gas-phase reaction CH2CCHCHCHCCH → CHCCHCCHCCH + H2 by CCSD(T)//PBE0-D3(BJ) (remark: the same calculation in ωB97M-V missed its lab check on main-group barriers) → activation enthalpy of an individual reaction step at 298 K 359.0 kJ mol⁻¹
Cu(iPr-amd) + Cl → Cu(CH$_3$CH(CH$_3$)NC(CH$_2$)NCH(CH$_3$)CH$_3$) + HCl (gas-phase abstraction), iPr-amd: N,N'-diisopropylacetamidinate by PBE0-D3(BJ)//ωB97X-D3(BJ) (remark: the same calculation in ωB97M-V missed its lab check on activation energies; the saddle lies below the separated products; a lower saddle may exist) → enthalpic barrier at 298 K from infinitely separated reactants along the doublet reaction path -38.4 kJ mol⁻¹